First-principles data

When Cs4TlICl4 (I4/m) is calculated with PET-OMat-S (machine-learned potential), the arithmetic mean of the Voigt and Reuss shear moduli is 5.50 GPa, the E_VRH is 14.21 GPa, the highest zone-center phonon frequency of the computed cell is 120.6 cm-1, the mixing energy relative to Cs4TlCl5 and Cs4TlI5 in the I4 structure is 10.38 meV atom⁻¹, the polycrystalline Poisson's ratio ν (Hill average) is 0.292 and the polycrystalline longitudinal elastic wave velocity vl is 2.251 km s⁻¹.